Computed values

Task: estimate the DFT-LDA result for Ag4Cu (Cmcm).
Answer: DOS within ~0.2 eV of E_F 0.259 states/eV per atom

Q: What does r2SCAN meta-GGA give for SrCd2 (Imma, #74)?
A: The DOS within ~0.2 eV of E_F is 0.635 states/eV per atom.

Q: What does AM05 give for Ag8Al(100) (I4/mmm, #139) (slab thickness = 8.5 Å)?
A: The DOS within ~0.2 eV of E_F is 0.315 states/eV per atom.

Q: What does DFT (PBEsol) give for Sc2CuGa2(010) (C2/m, #12) (slab thickness = 4.1 Å)?
A: The DOS within ~0.2 eV of E_F is 1.120 states/eV per atom.